formula, symmetry, case, functional, remark, result
monoclinic Mg3Cd2Zn2O7, "Cm, No. 8", "Al substitutional on Mg (site 3 of 3), substitution level 1/9", HSE06 hybrid DFT, -, theoretical widest gap near the Fermi level 2.109 eV; theoretical gap between filled and empty levels 0.000 eV
monoclinic WP4, "C2/c, No. 15", -, r2SCAN meta-GGA, -, density of states within about 0.2 eV of the Fermi level 0.084 states/eV per atom
AlSb, -, "Mo substitutional on Al, substitution level 1/16", HLE17, -, net spin moment of the cell 0.999 μB; largest spin moment on one atom 1.125 μB
SiAsS, -, sheet, SG4, -, ionization potential 5.6 eV
Sc3Al3SiN5, Cm, middle pair, HSE06 hybrid DFT, doubtful: it includes the strain energy of another functional's geometry, interaction energy of the pair (negative for attraction) -4.088 eV
rhombohedral Co2Sb3, "R-3c, No. 167", -, r2SCAN meta-GGA, -, density of states within about 0.2 eV of the Fermi level 0.786 states/eV per atom
tetragonal Sc5Al3 (110) surface, "P4/mmm, No. 123", 4.4 Å thick, DFT (PBEsol), -, theoretical band gap 0.0 eV
Pd4Ag2Hg, Immm, -, OFR2, -, volume 16 Å³/atom
cubic PdAl2, "Fm-3m, No. 225", "In substitutional on Al, substitution level 1/32", PET-OMat-S (machine-learned potential), -, substitution energy 0.7 eV
tetragonal Ni2GaSi (110) surface, "P4/mmm, No. 123", 3.9 Å thick, MS-PBEl, -, density of states within about 0.2 eV of the Fermi level 0.401 states/eV per atom
Ag4GeSb3Te8, R-3m, "Se substituting for Te (next to 3 Ag and 3 Sb), 6.25% Se", DFT-LDA, -, density of states within about 0.4 eV of the Fermi level 0.307 states/eV per atom
tetragonal ScCo4Sb2, "P42/mnm, No. 136", -, DFT (PBEsol), -, density of states within about 0.4 eV of the Fermi level 1.204 states/eV per atom; spin polarisation near the Fermi level -23.98 %; shear modulus (Hill average) 50.26 GPa; Young's modulus (Hill average) 135.0 GPa; elastic constant C11 169.1 GPa; elastic constant C12 128.1 GPa
triclinic TiSn2PtSe8, "P1, No. 1", "neutral Se vacancy defect (site 7 of 8), supercell size: 24 atoms", HSEsol, -, density of states within about 0.4 eV of the Fermi level 0.208 states/eV per atom
Cu4Al3GaTe8, C2, -, SevenNet-0 (machine-learned potential), -, shear modulus (Hill average) 17.40 GPa; Young's modulus (Hill average) 46.81 GPa; highest zone-centre vibration of the computed cell 305.3 cm⁻¹; energy of mixing from CuGaTe2 and CuAlTe2 in the I-42d structure -1.836 meV/atom; Poisson's ratio (Hill average) 0.345; longitudinal speed of sound in a polycrystal 3.733 km/s
orthorhombic CrAlSe3, "Cmc21, No. 36", -, rVV10, without LO-TO splitting, highest zone-center phonon 389 cm-1
tetragonal FeRh2S4, "I41/amd, No. 141", "neutral C at an interstitial site, 28-atom simulation cell, with respect to the elemental phases", DFT-LDA, doubtful: it includes the strain energy of another functional's geometry, formation energy 2.1 eV
Hf3S2SeTe3, Cm, "Sc substituting for Hf (next to 2 S, 1 Se and 3 Te), 1 in 9", HSE06+D3(BJ), -, density of states within about 0.4 eV of the Fermi level 0.121 states/eV per atom
tetragonal ordered Mg0.4Cd0.2Zn0.4Se (100) surface, "I-4m2, No. 119", 6.2 Å thick, PET-OMat-S (machine-learned potential), -, surface energy 0.4 J/m2
tetragonal Sc2NiIn, "P4/mmm, No. 123", "neutral C at an interstitial site, 32-atom simulation cell, with respect to the elemental phases", r2SCAN meta-GGA, -, formation energy -1.0 eV
cubic Sr8Rh5, "Pm-3m, No. 221", "neutral Rh vacancy defect (site 3 of 3), supercell size: 26 atoms", r2SCAN meta-GGA, -, density of states within about 0.4 eV of the Fermi level 0.630 states/eV per atom
hexagonal Pd2Sn3 (0001) surface, "P63/mmc, No. 194", 6.5 Å thick, r2SCAN meta-GGA, -, density of states within about 0.2 eV of the Fermi level 0.497 states/eV per atom
cubic Sr4BiTe3, "Pm-3m, No. 221", "neutral Bi-on-Sr antisite (next to 6 Te), supercell size: 32 atoms", HSE06 hybrid DFT, -, density of states within about 0.4 eV of the Fermi level 0.432 states/eV per atom
tetragonal FePt2Ni (100) surface, "I-4m2, No. 119", 9.3 Å thick, r2SCAN meta-GGA, -, work function 4.9 eV
tetragonal WO3, "P4/ncc, No. 130", "Hf substitutional on W, substitution level 1/8", CAM-B3LYP, doubtful, net spin moment of the cell 0.500 μB; largest spin moment on one atom 0.257 μB